First-principles data

Ta$_2$BeCo$_3$ (R$\bar{3}$m) by MN12-SX → density of states within about 0.2 eV of the Fermi level 0.434 states/eV per atom
VMoN (P31m) by HISS → density of states within about 0.2 eV of the Fermi level 0.482 states/eV per atom
TiCd$_2$ (P6/mmm) by r2SCAN+SOC → density of states within about 0.2 eV of the Fermi level 0.973 states/eV per atom, largest spin moment on one atom 1.072 μB, largest orbital moment on one atom, in size 0.058 μB
Sc2InC (R3m) by r2SCAN+rVV10 → density of states within about 0.2 eV of the Fermi level 0.411 states/eV per atom, mean Fermi velocity 3.855 10⁵ m/s
ZrMoGe$_4$ (Cmmm) by LAK → density of states within about 0.2 eV of the Fermi level 0.364 states/eV per atom
Ti$_2$Se (P6$_3$/mmc), on the lattice of Ti2Te by r2SCAN+SOC → density of states within about 0.2 eV of the Fermi level 0.854 states/eV per atom
Sc$_2$Zn$_4$AlGa$_3$ (C222) by r2SCAN+SOC → density of states within about 0.2 eV of the Fermi level 0.232 states/eV per atom
CaAg$_3$Ga$_2$ (Cmmm) by optB88-vdW → density of states within about 0.2 eV of the Fermi level 0.354 states/eV per atom
TaAs2 (P6422) by HISS (remark: doubtful) → density of states within about 0.2 eV of the Fermi level 0.378 states/eV per atom
Sc$_2$AgIn (Fm$\bar{3}$m) by HISS → density of states within about 0.2 eV of the Fermi level 0.454 states/eV per atom, mean Fermi velocity 4.395 10⁵ m/s
CaZnGa$_6$ (P4/mmm) by HSE06 → density of states within about 0.2 eV of the Fermi level 0.246 states/eV per atom
V$_2$PdAuS$_4$ (P$\bar{3}$m1) by TM → density of states within about 0.2 eV of the Fermi level 0.416 states/eV per atom
YFe$_2$Ga$_2$C (P4/mmm) by PBEsol → density of states within about 0.2 eV of the Fermi level 0.602 states/eV per atom, shear modulus (Hill average) 115.8 GPa, Young's modulus (Hill average) 283.3 GPa, elastic constant C11 370.8 GPa, elastic constant C12 109.1 GPa, elastic constant C13 87.77 GPa
TaVNbRu (P4mm), on the lattice of TaVMoRu by r2SCAN → density of states within about 0.2 eV of the Fermi level 0.587 states/eV per atom, mean Fermi velocity 4.500 10⁵ m/s
Hf4InAl (P-6m2), on the lattice of Sc4InAl by rev-vdW-DF2 → density of states within about 0.2 eV of the Fermi level 0.992 states/eV per atom
Zr$_4$AlGa (I422) by HISS → density of states within about 0.2 eV of the Fermi level 0.760 states/eV per atom
Ga$_4$N$_3$As (P3m1), +3% biaxial strain in the (10-10) plane by HSE12 → density of states within about 0.2 eV of the Fermi level 0.075 states/eV per atom
LuAl (Pm$\bar{3}$m), -0.8% uniaxial strain along [001] by optB86b-vdW → density of states within about 0.2 eV of the Fermi level 0.410 states/eV per atom, mean Fermi velocity 6.367 10⁵ m/s, energy relative to the unstrained cell 0.091 meV/atom, uniaxial stress, positive in tension -0.268 GPa
C11b Cr$_2$Al, +2% uniaxial strain along [100] by HSE12 → density of states within about 0.2 eV of the Fermi level 0.382 states/eV per atom, mean Fermi velocity 5.719 10⁵ m/s, energy relative to the unstrained cell 5.611 meV/atom, uniaxial stress, positive in tension 7.173 GPa
HfNbPtSe$_6$ (P3m1) by rVV10 → density of states within about 0.2 eV of the Fermi level 0.341 states/eV per atom
FePb$_3$SeTe$_3$ (R3m) by r2SCAN (remark: not the ground state; doubtful: the run may have ended in a false, metastable or unconverged electronic or spin state) → density of states within about 0.2 eV of the Fermi level 0.423 states/eV per atom, spin polarisation near the Fermi level -98.07 %
B2 Co3 Ho1 (P6/mmm) by OFR2 (remark: doubtful: the cells may be in different spin or electronic states, so their differences needn't come from the stated change) → density of states within about 0.2 eV of the Fermi level 1.134 states/eV per atom, spin polarisation near the Fermi level -60.98 %, largest spin moment on one atom 3.653 μB; vs expt.: B2 Co3 Ho1 (phase not stated): ordered moment = 5.08 μB (for Ho, 4.5 K, neutron diffraction)
Hf$_2$CSn MAX phase, +2.25% shear strain between [1-100] and [0001] by optB88-vdW → density of states within about 0.2 eV of the Fermi level 0.376 states/eV per atom
PtAuAg$_2$ (P$\bar{6}$m2) by LDA → density of states within about 0.2 eV of the Fermi level 0.316 states/eV per atom, mean Fermi velocity 9.852 10⁵ m/s
Cr$_3$Co (Pmmm) by LDA → density of states within about 0.2 eV of the Fermi level 1.151 states/eV per atom, mean Fermi velocity 3.091 10⁵ m/s
ScRhCuAl (F-43m) by PBEsol → density of states within about 0.2 eV of the Fermi level 0.550 states/eV per atom, mean Fermi velocity 5.299 10⁵ m/s, shear modulus (Hill average) 49.75 GPa, Young's modulus (Hill average) 133.9 GPa, elastic constant C11 186.1 GPa, elastic constant C12 124.5 GPa
VB (Pnma) by HISS → density of states within about 0.2 eV of the Fermi level 0.137 states/eV per atom
LaHfN$_2$ (R$\bar{3}$m) by SCAN+rVV10 → density of states within about 0.2 eV of the Fermi level 0.256 states/eV per atom, mean Fermi velocity 7.339 10⁵ m/s
TaRh$_2$Cu (Pmmm) by LDA → density of states within about 0.2 eV of the Fermi level 0.385 states/eV per atom, mean Fermi velocity 3.119 10⁵ m/s
Zr$_3$S$_2$SeTe$_3$ (Cm), at 6 GPa by rVV10 → density of states within about 0.2 eV of the Fermi level 0.578 states/eV per atom
Ag$_2$Cu (P6$_3$/mmc), on the lattice of Pt2Cu by AM05 → density of states within about 0.2 eV of the Fermi level 0.260 states/eV per atom
NbB3 (R-3m), on the lattice of MoB3 by HSE06 → density of states within about 0.2 eV of the Fermi level 0.312 states/eV per atom